Computed values

reaction Al(EtCp)Cl* → Al(EtCp)* + Cl* on Al/Ir-terminated IrAl(110) by harmonic transition-state theory on rev-vdW-DF2 (remark: this method missed its lab check on barriers) -> log10 of the forward rate constant in s⁻¹ (200 °C) -0.6, log10 of the forward rate constant in s⁻¹ (300 °C) 1.5, log10 of the forward rate constant in s⁻¹ (400 °C) 3.1, log10 of the backward rate constant in s⁻¹ (300 °C, per site at unit coverages) 6.1
wurtzite GaN alloyed with Zn and Ti at 8.33% and 8.33% of the cation sites, respectively, zero stress, single Ga40Zn4Ti4N48 SQS, homogeneous polarization switching via the nonpolar h-BN-like phase by r²SCAN+rVV10 -> mean travel of the anions relative to the cations 1.258 Å, effective charge of an anion over its travel -2.99 e
Co (Fm-3m), bound vacancy–carbon pair, FM state, C 5-fold coordinated to Co by RPBE (remark: rough, from a coarse k-mesh) -> relaxation volume 0.4 Å³
gaseous ScCl2(OEt) by PBE0-D3(BJ) -> dipole moment 3.56 D, HOMO energy -8.49 eV, calculated HOMO-LUMO gap 6.03 eV, zero-point energy 190.3 kJ/mol, standard entropy at 298 K 415 J/(mol K), harmonic wavenumber of the strongest infrared band 1204 cm-1
amorphous WO3 with 4.1 OH per nm² (a model of tungsten's native oxide), H2 adsorbed, 1.46 nm² cell, gas at 10 Pa by transition-state theory on ωB97M-V//r²SCAN+rVV10 (remark: not checked against measurements; one patch of a glass that a learned potential made) -> log10 of the equilibrium fractional coverage by the intact molecule, ignoring reactions (250 °C) -8.0
NiSi2, {100}-microfaceted close-packed step (A step) on the (111) surface, fluorite structure, unreconstructed, Si-Ni-Si trilayer-terminated terraces, stoichiometric single-layer step, vicinal (112) surface, terrace width 8.8 Å, most stable edge termination in PBEsol at mid-range chemical potentials, lowest-coordinated atom 5-fold Si, for the 9-fold coordinated Si atom (cutoff 2.80 Å) by PBEsol -> outward displacement from the bulk site (normal to the vicinal surface) 0.07 Å, mean change in its bond lengths from the bulk -0.3 %
nonpolar o-phase (Pbcn) Hf0.5Zr0.5O2 (100) film with 8 layers of metal ions and vacuum on both sides, indices based on a 4.9 × 5.7 × 5.2 Å unit cell, layered Hf/Zr ordering, bare surfaces by HSE06 on r²SCAN+rVV10 geometries (remark: not checked against measurements) -> surface energy (mean of both faces) 1.9 J/m², energy relative to the bulk monoclinic (P21/c) phase 518.9 meV per cation, energy of the crystal that it was cut from relative to the bulk monoclinic (P21/c) phase 84.1 meV per cation, magnitude of the difference between its faces' vacuum levels 0.00 eV
zinc-blende GaAs (F-43m), vacancy of Ga, charge -2, spin 1/2, about C3v symmetry by r²SCAN on HSE06 geometries (remark: sensitive to the k-mesh) -> net spin on all the As atoms 0.87 electrons, net spin on all the Ga atoms 0.13 electrons
amorphous indium zinc oxide with an atomic In:Zn ratio of 1:3, Zn atom (bonded to 4 O at 1.96 to 2.03 Å), defect-free quenched configuration #1 by r²SCAN with semicore states (remark: such values missed their lab check; a learned potential made the glass) -> quadrupole coupling C_Q of ⁶⁷Zn 38.4 MHz
P42/nmc tetragonal ZrO2, Be on 3.12% of cation sites, compensating O vacancies on 1.56% of O sites, epitaxial constraint: polar phase (111), biaxial strain -2%, orientation of lowest energy for this phase, 1 SQS, Zr31BeO63 by r²SCAN+rVV10 -> effective coordination number of Be 3.9, mean bond length of Be 1.672 Å, effective coordination number of Zr 6.6, mean bond length of Zr 2.143 Å, effective coordination number of O 3.2, mean bond length of O 2.119 Å
amorphous Al2O3 with an unpassivated surface, ligand transfer O* + SiF4 → O-SiF3* + F*, which hands F to a top Al atom (originally bonded to 3 O), 1.11 nm^2 surface supercell by rev-vdW-DF2//r²SCAN+rVV10 (remark: not checked against measurements; one patch of a glass that a learned potential made; the saddle may be that of another motion) -> activation barrier (from the adsorbed state) -0.02 eV, transition-state energy (relative to the separated reactants) -1.83 eV, reverse barrier 0.07 eV, overall barrier (largest rise from any state to a later one) 0.00 eV
titanium at a Σ = 19 (331)[1-10] symmetrical tilt boundary in an fcc copper bicrystal, one impurity atom per 1.11 nm² by RPBE (remark: the same calculation in r2SCAN missed its lab check) -> segregation energy from a substitutional site in bulk Cu (negative if bound) (most stable site) -0.29 eV